Compound, Symmetry, Case, Theory, Remark, Result
FeRuCo4Ga8, P4/mmm, -, GGA-PBEsol, -, near-E_F spin polarization 0.51 %; energy relative to the composition-weighted average of FeCo2Ga4 and RuCo2Ga4 in their I4/mmm forms -2.545 meV/atom
titanium platinum nickel silicide (Ti3Pt2NiSi3), Imm2, "(010) surface plane, t_film = 12.2 Å", BEEF-vdW, -, ionisation energy 4.55 eV
Ti-Cu-Bi compound Ti4CuBi2, I4/mcm, -, PET-MAD-S 1.6 (machine-learned potential), -, cell volume per atom 19.6 Å^3/atom
titanium selenide (TiSe), P-6m2, "tellurium-for-selenium substitution (TeSe), 1 of 18 replaced", r2SCAN+D3(BJ)-ATM, -, ΔE_sub 1.54 eV
Hf4O, C2/c, "Ta substituting for Hf (14-fold site), 1 in 24", HSE06, -, average DOS within approximately ±0.4 eV of the Fermi level 0.410 states/eV per atom
Cu4Sn3SiP8, C2, -, HSE06, doubtful: it includes the strain energy of another functional's geometry, E_form 0.01 eV per atom
hafnium silicide (Hf5Si4), P-31m, "neutral missing hafnium atom (VHf) (8-fold site), 54-atom supercell", r²SCAN, -, average DOS within approximately ±0.4 eV of the Fermi level 0.433 states/eV per atom
Ag-Al compound Ag5Al3, -, "(100) film, thickness ≈ 9 Å, indexed as {103} in the underlying tetragonal cell", HSE06, -, average DOS within approximately ±0.2 eV of the Fermi level 0.277 states/eV per atom
Mo3SnS6Se2, P3m1, -, r²SCAN, -, average DOS within approximately ±0.4 eV of the Fermi level 0.057 states/eV per atom
Nb-V-Mo compound NbVMo2, Fm-3m, "neutral molybdenum-on-niobium antisite (Mo(Nb)), pure-element reservoirs, 32-atom supercell", AM05, doubtful: it includes the strain energy of another functional's geometry, formation energy E_f 0.00 eV
MgTm, Pm-3m, -, PBEsol+SOC, -, calculated energy gap 0.00 eV
Ti-Pt-Ni-Al compound Ti3Pt2NiAl3, P-62m, -, r²SCAN, -, crystallographic density D_x 8.233 g/cm3; average nearest-neighbour interatomic distance 2.555 Å; unit-cell parameter a 6.994 Å; unit cell dimension c 3.206 Å; Ti–neighbour distance averaged over the 11 closest atoms 2.811 Å
Sc3RuAl3Sn2, P-62m, -, GGA-PBEsol, -, average DOS within approximately ±0.2 eV of the Fermi level 0.339 states/eV per atom; G_VRH 57.47 GPa; polycrystalline Young's modulus (Hill) 143.0 GPa; C11 151.8 GPa; C12 53.73 GPa; C13 66.92 GPa
HfZrSe4I4, P1, -, HSE06+D3, -, energy relative to the composition-weighted average of ZrSe2I2 and HfSe2I2 in their P-1 forms 0.355 meV/atom
Ga4Al3P2As5, R3m, -, HSE06, -, calculated largest eigenvalue gap in the neighborhood of the Fermi level 1.798 eV; calculated energy gap between occupied and unoccupied states 1.798 eV
Cu3AsS4, P-43m, "ruthenium-for-arsenic substitution (RuAs), 1 of 4 replaced", r²SCAN, -, unit-cell parameter a 5.245 Å; average of the 4 shortest interatomic distances from the doping site 2.229 Å; volumetric strain based on volume per atom -0.827 %